We ran transition-state theory with Eckart tunneling on CCSD(T)//ωB97X-D3(BJ) on the gas-phase protolysis IrCl3 + HN(CH3)2 → Ir(N(CH3)2)Cl2 + HCl (remark: the same calculation in ωB97M-V missed its lab check on rates; needs a change of spin, so may be far slower; overstated, as the saddle lies below the reactants; the pair may be trapped as a complex; strong spin-orbit coupling is left out; its basis overbinds saddles with such heavy atoms, so the barrier is probably too low) and found that its log10 of the rate constant in cm³ molecule⁻¹ s⁻¹ (100 °C, triplet path, high-pressure limit) is -11.0, its log10 of the rate constant in cm³ molecule⁻¹ s⁻¹ (200 °C, triplet path, high-pressure limit) is -11.8, its log10 of the rate constant in cm³ molecule⁻¹ s⁻¹ (300 °C, triplet path, high-pressure limit) is -12.2 and its log10 of the rate constant in cm³ molecule⁻¹ s⁻¹ (400 °C, triplet path, high-pressure limit) is -12.4. When the gas-phase protolysis SiHCl2I + HI → SiHClI2 + HCl is calculated with transition-state theory with Eckart tunneling on PBE0-D3(BJ)//ωB97X-D3(BJ) (remark: the same calculation in ωB97M-V missed its lab check on rates), the log10 of the rate constant in cm³ molecule⁻¹ s⁻¹ (100 °C, high-pressure limit) is -33.8, the log10 of the rate constant in cm³ molecule⁻¹ s⁻¹ (200 °C, high-pressure limit) is -29.5, the log10 of the rate constant in cm³ molecule⁻¹ s⁻¹ (300 °C, high-pressure limit) is -26.6 and the log10 of the rate constant in cm³ molecule⁻¹ s⁻¹ (400 °C, high-pressure limit) is -24.6. We ran transition-state theory with Eckart tunneling on PBE0-D3(BJ)//ωB97X-D3(BJ) on the gas-phase reaction Hf(MeCp)2(CH3)2 + cyclo[NHSiH2NHSiH2] → Hf(NHSiH2NHSiH2(cyclo[C(CH3)CHCHCHCH]))(MeCp)(CH3)2 (second reactant: a molecular model of a silazane ring of two Si; surface modeled: silicon nitride) (remark: not checked against measurements; a structure keeps a stray imaginary mode; a lower saddle may exist) and found that its log10 of the rate constant in cm³ molecule⁻¹ s⁻¹ (100 °C, high-pressure limit) is -33.5, its log10 of the rate constant in cm³ molecule⁻¹ s⁻¹ (200 °C, high-pressure limit) is -29.9, its log10 of the rate constant in cm³ molecule⁻¹ s⁻¹ (300 °C, high-pressure limit) is -27.5 and its log10 of the rate constant in cm³ molecule⁻¹ s⁻¹ (400 °C, high-pressure limit) is -25.8. When the gas-phase proton-transfer reaction Nb(CH3)3Cl2 + HI → Nb(CH3)2Cl2I + CH4 is calculated with transition-state theory with Eckart tunneling on r²SCAN-D4//ωB97X-D3(BJ) (remark: the same calculation in ωB97M-V missed its lab check on rates), the log10 of the rate constant in cm³ molecule⁻¹ s⁻¹ (100 °C, high-pressure limit) is -17.5, the log10 of the rate constant in cm³ molecule⁻¹ s⁻¹ (200 °C, high-pressure limit) is -16.7, the log10 of the rate constant in cm³ molecule⁻¹ s⁻¹ (300 °C, high-pressure limit) is -16.1 and the log10 of the rate constant in cm³ molecule⁻¹ s⁻¹ (400 °C, high-pressure limit) is -15.7. We ran transition-state theory with Eckart tunneling on PBE0-D3(BJ)//ωB97X-D3(BJ) on MoH3Cl + SiH4 → MoH4 + SiH3Cl (gas-phase ligand exchange) (remark: not checked against measurements) and found that its log10 of the rate constant in cm³ molecule⁻¹ s⁻¹ (100 °C, high-pressure limit) is -20.8, its log10 of the rate constant in cm³ molecule⁻¹ s⁻¹ (200 °C, high-pressure limit) is -19.0, its log10 of the rate constant in cm³ molecule⁻¹ s⁻¹ (300 °C, high-pressure limit) is -17.8 and its log10 of the rate constant in cm³ molecule⁻¹ s⁻¹ (400 °C, high-pressure limit) is -16.9. When the gas-phase ligand exchange Ru(CH3)Cp(CO)2 + Al(CH3)3 → Ru(CH3)2(CO)2 + Al(CH3)2Cp is calculated with transition-state theory with Eckart tunneling on ωB97M-V//ωB97X-D3(BJ) (remark: not checked against measurements; in ωB97M-V at 300 °C it's limited by the products' separation, so only an upper bound), the log10 of the rate constant in cm³ molecule⁻¹ s⁻¹ (100 °C, high-pressure limit) is -37.4, the log10 of the rate constant in cm³ molecule⁻¹ s⁻¹ (200 °C, high-pressure limit) is -31.1, the log10 of the rate constant in cm³ molecule⁻¹ s⁻¹ (300 °C, high-pressure limit) is -27.0 and the log10 of the rate constant in cm³ molecule⁻¹ s⁻¹ (400 °C, high-pressure limit) is -24.4. When the gas-phase addition pathway from OsO4 + SiH2Cl2 to OsO3(SiH2ClO)Cl is calculated with transition-state theory with Eckart tunneling on r²SCAN-D4//ωB97X-D3(BJ) (remark: not checked against measurements; may be far slower at low pressure), the log10 of the rate constant in cm³ molecule⁻¹ s⁻¹ (100 °C, high-pressure limit) is -28.1, the log10 of the rate constant in cm³ molecule⁻¹ s⁻¹ (200 °C, high-pressure limit) is -25.1, the log10 of the rate constant in cm³ molecule⁻¹ s⁻¹ (300 °C, high-pressure limit) is -23.2 and the log10 of the rate constant in cm³ molecule⁻¹ s⁻¹ (400 °C, high-pressure limit) is -21.8. When the gas-phase reaction Ru(cyclo[CHCHCHCHN])(EtCp) + SiH(OSiH3)3 → RuH(cyclo[CHCHCHCHN]) + Si(OSiH3)3(cyclo[C(CH2CH3)CHCHCHCH]) (second reactant: a molecular model of a hydride; surface modeled: silica) is calculated with transition-state theory with Eckart tunneling on ωB97M-V//ωB97X-D3(BJ) (remark: not checked against measurements; in ωB97M-V at 300 °C it's limited by the products' separation, so only an upper bound), the log10 of the rate constant in cm³ molecule⁻¹ s⁻¹ (100 °C, high-pressure limit) is -55.3, the log10 of the rate constant in cm³ molecule⁻¹ s⁻¹ (200 °C, high-pressure limit) is -45.4, the log10 of the rate constant in cm³ molecule⁻¹ s⁻¹ (300 °C, high-pressure limit) is -39.0 and the log10 of the rate constant in cm³ molecule⁻¹ s⁻¹ (400 °C, high-pressure limit) is -34.6. We ran transition-state theory with Eckart tunneling on PW6B95-D3(BJ)//ωB97X-D3(BJ) on the gas-phase reaction Hf(CH3)2Cp2 + SiH3OSiOSiH3 → Hf(Si(CH3)(OSiH3)2)(CH3)Cp2 (second reactant: a molecular model of a twofold Si, which is a silylene; surface modeled: silica) (remark: not checked against measurements; overstated, as the saddle lies below the reactants) and found that its log10 of the rate constant in cm³ molecule⁻¹ s⁻¹ (100 °C, high-pressure limit) is -13.0, its log10 of the rate constant in cm³ molecule⁻¹ s⁻¹ (200 °C, high-pressure limit) is -13.7, its log10 of the rate constant in cm³ molecule⁻¹ s⁻¹ (300 °C, high-pressure limit) is -14.2 and its log10 of the rate constant in cm³ molecule⁻¹ s⁻¹ (400 °C, high-pressure limit) is -14.5. We ran transition-state theory with Eckart tunneling on CCSD(T)//ωB97X-D3(BJ) on the gas-phase oxygen transfer Rh(CH2CHCH2)(CO)2 + N2O → RhO(CH2CHCH2)(CO)2 + N2 (remark: the same calculation in ωB97M-V missed its lab check on rates; part of the path wasn't followed, so the barrier may be higher; a far lower saddle may exist; its basis overbinds saddles with such heavy atoms, so the barrier is probably too low) and found that its log10 of the rate constant in cm³ molecule⁻¹ s⁻¹ (100 °C, high-pressure limit) is -35.9, its log10 of the rate constant in cm³ molecule⁻¹ s⁻¹ (200 °C, high-pressure limit) is -31.0, its log10 of the rate constant in cm³ molecule⁻¹ s⁻¹ (300 °C, high-pressure limit) is -27.8 and its log10 of the rate constant in cm³ molecule⁻¹ s⁻¹ (400 °C, high-pressure limit) is -25.5. When the gas-phase oxidative addition Ir(hfac)(CO)2 + Si2H6 → Ir(SiH3)2(hfac)(CO)2 (hfac: hexafluoroacetylacetonate) is calculated with transition-state theory with Eckart tunneling on r²SCAN-D4//ωB97X-D3(BJ) (remark: the same calculation in ωB97M-V missed its lab check on rates; may be far slower at low pressure), the log10 of the rate constant in cm³ molecule⁻¹ s⁻¹ (100 °C, high-pressure limit) is -25.2, the log10 of the rate constant in cm³ molecule⁻¹ s⁻¹ (200 °C, high-pressure limit) is -23.0, the log10 of the rate constant in cm³ molecule⁻¹ s⁻¹ (300 °C, high-pressure limit) is -21.6 and the log10 of the rate constant in cm³ molecule⁻¹ s⁻¹ (400 °C, high-pressure limit) is -20.6. We ran transition-state theory with Eckart tunneling on PBE0-D3(BJ)//ωB97X-D3(BJ) on the gas-phase abstraction reaction of SiH2I2 with SiCl3 to give SiH2I and SiCl3I and found that its log10 of the rate constant in cm³ molecule⁻¹ s⁻¹ (100 °C, high-pressure limit) is -14.3, its log10 of the rate constant in cm³ molecule⁻¹ s⁻¹ (200 °C, high-pressure limit) is -14.3, its log10 of the rate constant in cm³ molecule⁻¹ s⁻¹ (300 °C, high-pressure limit) is -14.3 and its log10 of the rate constant in cm³ molecule⁻¹ s⁻¹ (400 °C, high-pressure limit) is -14.3. We ran transition-state theory with Eckart tunneling on PW6B95-D3(BJ)//ωB97X-D3(BJ) on the insertion reaction SiH2Cl2 + SiHCl → SiH2ClSiHCl2 in the gas phase (remark: the same calculation in ωB97M-V missed its lab check on rates; overstated, as the saddle lies below the reactants; may be far slower at low pressure) and found that its log10 of the rate constant in cm³ molecule⁻¹ s⁻¹ (100 °C, high-pressure limit) is -13.0, its log10 of the rate constant in cm³ molecule⁻¹ s⁻¹ (200 °C, high-pressure limit) is -13.2, its log10 of the rate constant in cm³ molecule⁻¹ s⁻¹ (300 °C, high-pressure limit) is -13.4 and its log10 of the rate constant in cm³ molecule⁻¹ s⁻¹ (400 °C, high-pressure limit) is -13.5. When the gas-phase abstraction Al(CH3CH(CH3)O)(CH3)2 + H → Al(CH3CH(CH3)O)(CH2)(CH3) + H2 is calculated with transition-state theory with Eckart tunneling on CCSD(T)//ωB97X-D3(BJ) (remark: this method's rates of abstraction were about tenfold off measurements), the log10 of the rate constant in cm³ molecule⁻¹ s⁻¹ (100 °C, high-pressure limit) is -15.3, the log10 of the rate constant in cm³ molecule⁻¹ s⁻¹ (200 °C, high-pressure limit) is -14.4, the log10 of the rate constant in cm³ molecule⁻¹ s⁻¹ (300 °C, high-pressure limit) is -13.8 and the log10 of the rate constant in cm³ molecule⁻¹ s⁻¹ (400 °C, high-pressure limit) is -13.4. We ran transition-state theory with Eckart tunneling on PW6B95-D3(BJ)//ωB97X-D3(BJ) on IrCl(CO)3 + SiH2Cl2 → IrH(CO)3 + SiHCl3 (gas-phase ligand exchange) (remark: not checked against measurements) and found that its log10 of the rate constant in cm³ molecule⁻¹ s⁻¹ (100 °C, high-pressure limit) is -20.6, its log10 of the rate constant in cm³ molecule⁻¹ s⁻¹ (200 °C, high-pressure limit) is -19.5, its log10 of the rate constant in cm³ molecule⁻¹ s⁻¹ (300 °C, high-pressure limit) is -18.8 and its log10 of the rate constant in cm³ molecule⁻¹ s⁻¹ (400 °C, high-pressure limit) is -18.3. When the protonolysis reaction PtF6 + HN(CH3)2 → Pt(N(CH3)2)F5 + HF in the gas phase is calculated with transition-state theory with Eckart tunneling on r²SCAN-D4//ωB97X-D3(BJ) (remark: the same calculation in ωB97M-V missed its lab check on rates; in ωB97M-V at 300 °C it's limited by collisions, so only an upper bound; needs a change of spin, so may be far slower; overstated, as the saddle lies below the reactants; strong spin-orbit coupling is left out), the log10 of the rate constant in cm³ molecule⁻¹ s⁻¹ (100 °C, triplet path, high-pressure limit) is -9.5, the log10 of the rate constant in cm³ molecule⁻¹ s⁻¹ (200 °C, triplet path, high-pressure limit) is -9.4, the log10 of the rate constant in cm³ molecule⁻¹ s⁻¹ (300 °C, triplet path, high-pressure limit) is -9.4 and the log10 of the rate constant in cm³ molecule⁻¹ s⁻¹ (400 °C, triplet path, high-pressure limit) is -9.3.